Simulation summary

DFT-r2SCAN predicts that Ag3Ge2Si3P6 (I-43m) has a G-modulus of 44 GPa and a modulus of elasticity in tension of 112 GPa.

DFT-r2SCAN predicts that Be3Si2O7 (R32) has a G-modulus of 67 GPa and a modulus of elasticity in tension of 164 GPa.

DFT-r2SCAN gives MnFe (Pm-3m) a G-modulus of 75 GPa and a modulus of elasticity in tension of 185 GPa.

DFT-r2SCAN gives manganese thiogallate (I-4) a G-modulus of 24 GPa and a modulus of elasticity in tension of 62 GPa.

r2SCAN+U predicts that PbHfV2O8 (P-1) has a G-modulus of 40.5 GPa and a modulus of elasticity in tension of 108 GPa.

r2SCAN+rVV10 gives LiMgGa2AlTe4 (P21/c) a G-modulus of 14 GPa and a modulus of elasticity in tension of 38 GPa.

DFT-r2SCAN gives ScTi3N4 (Pm-3m) a G-modulus of 194 GPa and a modulus of elasticity in tension of 471 GPa.

DFT-r2SCAN predicts that Sc6WO12 (R-3) has a G-modulus of 33.9 GPa and a modulus of elasticity in tension of 92.5 GPa.

r2SCAN+rVV10 predicts that Pb4Bi3 (I-43d) has a G-modulus of 11 GPa and a modulus of elasticity in tension of 30 GPa.

r2SCAN+rVV10 predicts that Mg3VS4 (I4/mmm) has a G-modulus of 60 GPa and a modulus of elasticity in tension of 146 GPa.

r2SCAN+rVV10 predicts that KTiO(NO3)3 (P21) has a G-modulus of 9 GPa and a modulus of elasticity in tension of 23 GPa.

DFT-r2SCAN gives HfSnO3 (R3m) a G-modulus of 56 GPa and a modulus of elasticity in tension of 147 GPa.